DFT results

r²SCAN predicts that NaAgGa2Te4 (I-4) has a conduction-band effective mass of 0.14 m0. rVV10 gives CaIn2Cl4 (C2/m) a compression modulus of 12 GPa. PBEsol predicts that LaHgAsO (P4/nmm) has a V/N of 20.0 Å3/atom. PBEsol predicts that CaPd2Sb (R-3m) has a DOS within ~0.2 eV of E_F of 0.427 states/eV per atom, a Fermi-surface average of v_F of 6.427 10⁵ m/s, a G_VRH of 30.56 GPa, a modulus of elasticity (Hill average) of 77.90 GPa, a C11 of 174.6 GPa and a C12 of 74.81 GPa. DD-r²SCANH predicts that H2InCl5 (P1) has a computed band gap of 6.93 eV. MS-PBEl predicts that GaAl2N3 (P3m1) (ε_biax = +2% in the (0001) plane, all other strains zero) has an elastic strain energy of 11.41 meV/atom and a mean biaxial stress (tension positive) of 8.707 GPa. r²SCAN gives InGa2Zn (P4/mmm) a DOS within ~0.2 eV of E_F of 0.381 states/eV per atom. PBEsol predicts that BaPbWO6 (P312) has a C33 of 74.73 GPa, a C44 of 26.28 GPa, a ν_H of 0.344, an aggregate compressional wave velocity V_P of 4.003 km/s, a v_t (polycrystal) of 1.954 km/s and a Debye temperature (elastic) of 257.7 K. revTPSS gives GeSi5 (P3m1) a computed band gap of 0.48 eV. PET-MAD-S 1.6 (machine-learned potential) gives Al2BPAs2 (P3m1) (at 9 gigapascals) a κ_l,avg (300 K) of 32.76 W m-1 K-1, a lattice thermal conductivity perpendicular to the c axis at 300 K of 35.53 W m-1 K-1, a c-axis lattice thermal conductivity at 300 K of 27.23 W m-1 K-1 and an orientation-averaged phonon thermal conductivity at 300 K for isotopically pure material of 32.87 W m-1 K-1. SevenNet-0 (machine-learned potential) gives FeCo4 (I4/m) a ΔH_f of -0.05 eV per atom. r²SCAN gives Ta2Cr3Mn (R-3m) a lowest zone-center optical phonon frequency (negative if imaginary) of 143.3 cm⁻¹.